Calculated properties

DFT-HSE06 predicts that CsFe2SbP [Cmcm] (remark: doubtful: it includes the strain energy of another functional's geometry) has an enthalpy of mixing ΔH_mix from the I4/mmm end members CsFe2P2 and CsFe2Sb2 of -14.61 meV atom⁻¹.

DFT-PBEsol predicts that ordered CsFe2Sb0.5P1.5 [Amm2] (remark: doubtful: the cell and its end members may not have kept one structure) has an enthalpy of mixing ΔH_mix from the I4/mmm end members CsFe2P2 and CsFe2Sb2 of 34.13 meV atom⁻¹.